Computed values

AlN, Sb_N, charge +2, spin 1, about Cs symmetry, nucleus: Al with 4 N at 1.87 to 2.04 Å, 1 Sb at 2.56 Å and 3 Al at 2.57 to 2.58 Å, 2.56 Å from the atom with the most spin
functional: HSE06 hybrid DFT
e²qQ/h of ²⁷Al: 11.1 MHz
asymmetry parameter η: 0.17
spin-up minus spin-down electron count in the atom's Voronoi cell: 0.062 electrons
integrated s spin density inside the atomic PAW sphere: -0.004 electrons
l = 1 component of the spin population in the atom's PAW sphere: 0.007 electrons
d-orbital spin population in the atom's PAW sphere: 0.015 electrons